Calculations on the reaction Pt(CH3)3(Cp)* + H* → Pt(CH3)3* + CpH* on Pt(111) with rev-vdW-DF2 (remark: this method puts whole depositions too far uphill) yield a reaction energy with each species adsorbed separately of -2.26 eV.
Calculations on the reaction H2* + I* → HI* + H* on Al-terminated D023-ZrAl3(110) with rev-vdW-DF2 (remark: not checked against measurements) yield a reaction energy with each species adsorbed separately of 1.37 eV.
Calculations on PH$_{2}$* → PH* + H* on Al/Ru-terminated RuAl(110) with optB88-vdW//rev-vdW-DF2 (remark: not checked against measurements) yield a reaction energy with each species adsorbed separately of -0.29 eV.
Calculations on CH$_{2}$CHCHC* dissociation to CHCHCHC* and H* on Mo/Si-terminated t-MoSi$_{2}$(110) with optB88-vdW//rev-vdW-DF2 (remark: not checked against measurements) yield a reaction energy with each species adsorbed separately of 0.18 eV.
Calculations on the reaction As-Se + NH3 → As-NH2 + H-Se of one molecule with one As-Se bond in amorphous phase of As$_{2}$Se$_{3}$ (lowest of all such bonds tested) with PBE0-D3(BJ) on r2SCAN+rVV10 geometries (remark: the same calculation in r2SCAN+rVV10 missed its lab check on reaction energies; a learned potential made the glass) yield a reaction energy relative to the gas-phase molecule and the pristine glass (negative = exothermic) of 0.29 eV.
Calculations on the bond-breaking step CH$_{3}$CH$_{2}$I* → C$_{2}$H$_{5}$* + I* on chlorine-precovered ruthenium (0001), 5.9 Cl nm⁻² (simulation cell of 1.02 nm² in the surface plane) with r2SCAN+rVV10//rev-vdW-DF2 (remark: not checked against measurements) yield a reaction energy with each species adsorbed separately of -0.94 eV.
With RPBE//rev-vdW-DF2, we obtain for the reaction AlH(dmap)* → Al(dmap)* + H* on Al/Cu-terminated η2-CuAl(001) (axes b < c < a) (dmap: 1-dimethylamino-2-propoxide) (remark: this method puts whole depositions too far uphill) a reaction energy with each species adsorbed separately of 0.20 eV.
Calculations on decomposition of SiHCl$_{3}$* to SiCl$_{3}$* + H* on Ru/Si-terminated RuSi(110) in the CsCl structure type, preloaded with 14.4 Si/nm² (simulation cell of 0.97 nm² in the surface plane) with rev-vdW-DF2 (remark: not checked against measurements; the surface itself rearranges) yield a reaction energy with each species adsorbed separately of -0.53 eV.
With RPBE//r2SCAN+rVV10, we obtain for the reaction Cl* + H* → HCl(g) (recombinative desorption) at an adatom and the nearest rest atom (N-H and In-Cl) on InN(0001)-2x2 (N adatoms, otherwise H-covered) (1.30 nm² slab cell) (remark: not checked against measurements; a structure isn't fully relaxed) a reaction energy with products at infinite separation of 3.48 eV.
With RPBE//r2SCAN+rVV10, we obtain for the etch step (*Si)(*SiH)2SiI + I2(g) → (*SiH)2SiI2 + *SiI (I2 breaking the Si-Si back bond) on hydrogen-terminated silicon (110) with one Si-H bond per top-layer atom (periodic slab with a lateral area of 1.25 nm²) (remark: not checked against measurements; a ligand bridges two atoms, which the equation doesn't show; other bonds change too) a relative energy of the product (separated reactants = 0) of 1.34 eV.
With r2SCAN+rVV10//rev-vdW-DF2, we obtain for the reaction NiCl2* + H* → NiCl* + HCl* on Ni-terminated δ-Ni2Si(100) (axes b < a < c) precovered with 11.5 H per nm² (simulation cell of 1.05 nm² in the surface plane) (remark: this method puts whole depositions too far uphill; an adsorbed state may be short-lived) a reaction energy with each species adsorbed separately of -0.12 eV.
Calculations on the reaction Zn(CH3)2(g) + H* → ZnCH3* + CH4(g) (exchange with a surface group; the molecule's C atom bonds to the surface group's H atom, and the rest of the molecule stays on the surface) at a surface P atom on H-covered InP(001)-2×2 (one H on each dimer, 1.39 nm² cell) with RPBE//r2SCAN+rVV10 (remark: not checked against measurements) yield an energy of reaction from isolated reactants to adsorbed products, before any product desorbs of -0.88 eV and a desorption energy of the gas-phase product of -0.07 eV.
With r2SCAN+rVV10//rev-vdW-DF2, we obtain for dissociation of adsorbed SiCl$_{3}$OC(CH$_{3}$)(CHC(CH$_{3}$)(O)) into adsorbed SiCl$_{2}$OC(CH$_{3}$)(CHC(CH$_{3}$)(O)) and an adsorbed Cl atom on the Co/Si-terminated (110) surface of CoSi$_{2}$ (remark: not checked against measurements; a lower, chelated state may have been missed) a reaction energy with each species adsorbed separately of -0.89 eV.
With RPBE//rev-vdW-DF2, we obtain for Si$_{3}$H$_{8}$(ad) → SiH$_{3}$SiH$_{2}$(ad) + SiH$_{3}$(ad) on RhSi(011) (MnP prototype, axis lengths b < a < c, Si-terminated) with Si precoverage 12.6 nm⁻² (simulation cell of 1.58 nm² in the surface plane) (remark: not checked against measurements; the search may have missed a lower arrangement of the layer) a reaction energy with each species adsorbed separately of -1.01 eV.
Calculations on the reaction Al(C2H5)F* → Al(C2H5)* + F* on Al-terminated Ni2Al3(10-11) with rev-vdW-DF2 (remark: this method puts whole depositions too far uphill) yield a reaction energy with each species adsorbed separately of -0.28 eV.
Calculations on the reaction Cl* + H* → HCl(g) (recombinative desorption) at facing atoms of two dimer rows (Ge-Cl and Sn-H) on otherwise H-covered Ge(001)-2×1 (2.56 nm² cell) with r2SCAN+rVV10 (remark: not checked against measurements) yield a reaction energy with products at infinite separation of 2.06 eV, an energy of reaction to the adsorbed products (desorption not included) of 1.85 eV and a desorption energy of the gas-phase product of 0.21 eV.